Simulation summary

With HSE06-D3(BJ)//r2SCAN+rVV10, we obtain for the reaction Bi (adatom) + As (top layer) → Bi (top layer) + As (adatom) (incorporation of an adatom) on bare InAs(110) (surface supercell of 1.57 nm²) (remark: not checked against measurements) an incorporation energy (negative if favorable) of 0.48 eV.
Calculations on the reaction Bi (adatom) + P (top layer) → Bi (top layer) + P (adatom) (incorporation of an adatom) on bare InP(110) (surface supercell of 1.47 nm²) with r2SCAN+rVV10 (remark: not checked against measurements) yield an incorporation energy (negative if favorable) of 0.58 eV.